Computed values

Calculations on barium titanium molybdenum oxide (Ba₅Ti₄MoO₁₅) (#65) with r2SCAN+U yield an O 2p orbital occupancy per atom of 5.1 and a centre of gravity of the occupied O 2p states with respect to the Fermi energy of -3.58 eV.

With r2SCAN+rVV10, we obtain for potassium sodium lead chloride (K₃Na₃PbCl₈) (#166) a K 3p orbital occupancy per atom of 6.0, an occupied K 3p band centre relative to the VBM of -12.01 eV, a Pb 6s orbital occupancy per atom of 1.9, an occupied Pb 6s band centre relative to the VBM of -5.79 eV, a Pb 6p orbital occupancy per atom of 1.3 and a Cl 3p orbital occupancy per atom of 5.7.

With r²SCAN, we obtain for petzite (Ag₃AuTe₂) an Ag 4d orbital occupancy per atom of 9.9, an occupied Ag 4d band centre relative to the VBM of -4.18 eV, an Au 5d orbital occupancy per atom of 9.7, an occupied Au 5d band centre relative to the VBM of -4.11 eV, a Te 5s orbital occupancy per atom of 1.9 and an occupied Te 5s band centre relative to the VBM of -11.44 eV.

With r2SCAN+rVV10, we obtain for lead oxide (PbO) (#62) a Pb 6s orbital occupancy per atom of 1.7, an occupied Pb 6s band centre relative to the VBM of -5.99 eV, a Pb 6p orbital occupancy per atom of 1.2, an occupied Pb 6p band centre relative to the VBM of -2.64 eV, an O 2p orbital occupancy per atom of 4.9 and an occupied O 2p band centre relative to the VBM of -2.28 eV.

Calculations on lanthanum cobalt ruthenium arsenide (La₂Co₃RuAs₄) (#115) with r²SCAN yield a La 5d orbital occupancy per atom of 2.3, a La 4f orbital occupancy per atom of 0.2, a centre of gravity of the occupied La 4f states with respect to the Fermi energy of -1.92 eV, a Co 3d orbital occupancy per atom of 8.0, a centre of gravity of the occupied Co 3d states with respect to the Fermi energy of -1.69 eV and a Ru 4d orbital occupancy per atom of 7.5.

Calculations on barium nickel germanide (BaNi₃Ge₂) (#194) with r²SCAN yield a Ge 4p orbital occupancy per atom of 3.4 and a centre of gravity of the occupied Ge 4p states with respect to the Fermi energy of -3.23 eV.

With r²SCAN, we obtain for intermetallic CaY₂Zn₂ (#63) an Y 4d orbital occupancy per atom of 2.5, a centre of gravity of the occupied Y 4d states with respect to the Fermi energy of -1.25 eV, a Zn 3d orbital occupancy per atom of 10 and a centre of gravity of the occupied Zn 3d states with respect to the Fermi energy of -7.15 eV.

With r²SCAN, we obtain for scandium osmium oxide (Sc₃OsO) (#63) a Sc 3d orbital occupancy per atom of 1.8, a centre of gravity of the occupied Sc 3d states with respect to the Fermi energy of -2.24 eV, an Os 5d orbital occupancy per atom of 7.3, a centre of gravity of the occupied Os 5d states with respect to the Fermi energy of -2.29 eV, an O 2p orbital occupancy per atom of 5.0 and a centre of gravity of the occupied O 2p states with respect to the Fermi energy of -6.12 eV.

Calculations on RbTl2SbO4 (Cm) with r²SCAN yield a Rb 4p orbital occupancy per atom of 5.9, an occupied Rb 4p band centre relative to the VBM of -9.52 eV, a Tl 6s orbital occupancy per atom of 1.7, an occupied Tl 6s band centre relative to the VBM of -3.13 eV, a Tl 6p orbital occupancy per atom of 0.7 and an occupied Tl 6p band centre relative to the VBM of -2.24 eV.

With r2SCAN+rVV10, we obtain for C₅H₁₁NO₅S (#2) a C 2p orbital occupancy per atom of 2.7, an occupied C 2p band centre relative to the VBM of -5.18 eV, a H 1s orbital occupancy per atom of 0.6, an occupied H 1s band centre relative to the VBM of -5.18 eV, an O 2p orbital occupancy per atom of 4.6 and an occupied O 2p band centre relative to the VBM of -3.79 eV.

With r²SCAN, we obtain for silver aluminum tin sulfide (AgAlSnS₄) (#82) an Ag 4d orbital occupancy per atom of 9.8, an occupied Ag 4d band centre relative to the VBM of -2.42 eV, an Al 3p orbital occupancy per atom of 1.6, a Sn 5s orbital occupancy per atom of 1.2, an occupied Sn 5s band centre relative to the VBM of -8.20 eV and a Sn 5p orbital occupancy per atom of 1.9.

With r2SCAN+rVV10, we obtain for C₁₆H₁₃NO₅ (#2) a N 2p orbital occupancy per atom of 1.8 and an occupied N 2p band centre relative to the VBM of -8.42 eV.

With r²SCAN, we obtain for strontium iron carbide (SrFe₂C₂) (#139) a Fe 3d orbital occupancy per atom of 6.8, a centre of gravity of the occupied Fe 3d states with respect to the Fermi energy of -2.73 eV, a C 2p orbital occupancy per atom of 3.5 and a centre of gravity of the occupied C 2p states with respect to the Fermi energy of -4.49 eV.

Calculations on intermetallic Zr₆Rh₇Al₁₆ (#225) with r²SCAN yield a Zr 4d orbital occupancy per atom of 3.1, a centre of gravity of the occupied Zr 4d states with respect to the Fermi energy of -1.69 eV, a Rh 4d orbital occupancy per atom of 8.5, a centre of gravity of the occupied Rh 4d states with respect to the Fermi energy of -3.02 eV, an Al 3p orbital occupancy per atom of 2.2 and a centre of gravity of the occupied Al 3p states with respect to the Fermi energy of -3.52 eV.

Calculations on Y3TeSe2 (P-3m1) with r2SCAN+rVV10 yield an Y 4d orbital occupancy per atom of 2.2, a Te 5s orbital occupancy per atom of 1.6, a centre of gravity of the occupied Te 5s states with respect to the Fermi energy of -12.94 eV, a Te 5p orbital occupancy per atom of 4.5, a centre of gravity of the occupied Te 5p states with respect to the Fermi energy of -4.55 eV and a Se 4p orbital occupancy per atom of 4.6.

With r²SCAN, we obtain for lanthanum zinc silicide (La₆ZnSi₂) (#71) a Si 3p orbital occupancy per atom of 2.8 and a centre of gravity of the occupied Si 3p states with respect to the Fermi energy of -2.07 eV.

Calculations on Ba7Cr(BO3)6 (P-1) with r2SCAN+U yield an O 2p orbital occupancy per atom of 5.1 and an occupied O 2p band centre relative to the VBM of -2.39 eV.

Calculations on C₁₄H₁₄BrNO₄ (#4) with r2SCAN+rVV10 yield a C 2p orbital occupancy per atom of 2.7, an occupied C 2p band centre relative to the VBM of -5.11 eV, a H 1s orbital occupancy per atom of 0.7, an occupied H 1s band centre relative to the VBM of -5.49 eV, an O 2p orbital occupancy per atom of 4.4 and an occupied O 2p band centre relative to the VBM of -4.25 eV.

Calculations on As1 Ca1 Cr1 O5 (#19) with r2SCAN+U yield a Cr 3d orbital occupancy per atom of 4.1, an occupied Cr 3d band centre relative to the VBM of -2.70 eV, an As 4s orbital occupancy per atom of 0.5, an occupied As 4s band centre relative to the VBM of -10.63 eV, an As 4p orbital occupancy per atom of 1.2 and an occupied As 4p band centre relative to the VBM of -6.99 eV.

With r²SCAN, we obtain for La6SbO12 (R-3) a Sb 5p orbital occupancy per atom of 1.1, a centre of gravity of the occupied Sb 5p states with respect to the Fermi energy of -3.70 eV, an O 2p orbital occupancy per atom of 4.8 and a centre of gravity of the occupied O 2p states with respect to the Fermi energy of -1.33 eV.

Calculations on A15 V3Au (Pm-3n) with r²SCAN yield a V 3d orbital occupancy per atom of 4.0, a centre of gravity of the occupied V 3d states with respect to the Fermi energy of -1.54 eV, an Au 5d orbital occupancy per atom of 9.4 and a centre of gravity of the occupied Au 5d states with respect to the Fermi energy of -5.97 eV.

With r²SCAN, we obtain for bismuth zinc fluoride (BiZnF₆) (#148) a F 2p orbital occupancy per atom of 5.6 and a centre of gravity of the occupied F 2p states with respect to the Fermi energy of -3.61 eV.

With r²SCAN, we obtain for scandium molybdenum boride (Sc₂MoB₆) (#191) a Sc 3d orbital occupancy per atom of 1.9, a centre of gravity of the occupied Sc 3d states with respect to the Fermi energy of -3.52 eV, a Mo 4d orbital occupancy per atom of 5.0, a centre of gravity of the occupied Mo 4d states with respect to the Fermi energy of -3.72 eV, a B 2p orbital occupancy per atom of 2.5 and a centre of gravity of the occupied B 2p states with respect to the Fermi energy of -4.95 eV.

With r²SCAN, we obtain for Cu₂C₃N₃H₃I₂ (#36) a H 1s orbital occupancy per atom of 0.6, an occupied H 1s band centre relative to the VBM of -7.94 eV, an I 5p orbital occupancy per atom of 5.5 and an occupied I 5p band centre relative to the VBM of -3.14 eV.